Simulation summary

When an O atom (bonded to 1 In, 1 Ga and 1 Zn; 3.73 Å from the defect) at an O vacancy holding two H (charge +2; as one H on metal and a hydroxyl; the missing O was bonded to 2 In, 1 Ga and 1 Zn; nearest metals Ga at 2.0 Å, In at 2.2 Å, Zn at 2.5 Å, In at 2.5 Å and Zn at 3.2 Å) in InGaZnO4 (amorphous) is calculated with LAK on r²SCAN geometries (remark: such values missed their lab check; a learned potential made the glass), the quadrupole coupling C_Q of ¹⁷O is 4.05 MHz.